Formula & Case & Theory & Remark & Result \\
\hline
amorphous mixed oxide of indium, gallium and zinc in the atomic proportions 2:1:2 & Ga atom (bonded to 5 O; to 4 O without the defect; 2.77 Å from the defect) at an O vacancy holding one H (charge +1; as H on metal; the missing O was bonded to 2 Ga and 1 Zn; nearest metals Ga at 1.7 Å, Zn at 2.1 Å, Ga at 2.8 Å, Zn at 2.9 Å and In at 3.4 Å) & r2SCAN & such values missed their lab check; a learned potential made the glass; includes a lasting rearrangement of the glass; the sign means little, as η is near 1 & quadrupole coupling C_Q of ⁷¹Ga -22.2 MHz; field-gradient asymmetry η 1 \\
the aqueous oxidation of the Si-C bond of Si(OH)2F-CH3 (a cluster model of a low-k organosilicate) by H2SO5 & 3 further explicit waters, etchant at 1 mol/L, its parts already together, multistep oxidation & ωB97M-V/C-PCM//B3LYP-D4 & this method missed its lab check; the change with temperature is unreliable; probably too high, as this functional overestimates saddles with a long O-O bond & log10 of the Eyring rate per bond in s⁻¹ (80 °C, 1 mol/L of preassociated etchant) -9.6; log10 of the Eyring rate per bond in s⁻¹ (130 °C, 1 mol/L of preassociated etchant) -8.0 \\
hydroxylated bixbyite Y2O3(111), with 3.1 bridging OH per nm² & reaction O-H* + O-Y(MeCp)2* → (O)2Y(MeCp)* + MeCpH (later ligand exchange; following O-H* + Y(MeCp)3 → O-Y(MeCp)2* + MeCpH; the grafted Y is bonded to one O and one OH of the surface), 1.94 nm² cell & r2SCAN+rVV10 & this method missed its lab check on barriers & reverse barrier (from the adsorbed products) 0.16 eV \\
uncovered (100) face of copper & F atom (in F3S, which has no bond to the surface; bonded to S; one of 3 alike) of reacted SF6 (split into F3S (with no bond to the surface) and 3 × F (on Cu)), coverage = 0.99/nm2 & PBEsol ΔSCF on r2SCAN+rVV10 geometries & its lab check passed, but had no case like this; other products may be lower; a charge-transfer final state, so the main line may lie higher & core-level F 1s binding energy (from the Fermi level, calibrated to one measured line) 687.27 eV \\